DFT results

Q: What does r2SCAN give for Ti4O5 (I4/m)?
A: The electronic density of states near the Fermi level (within about 0.2 eV) is 0.440 states/eV per atom.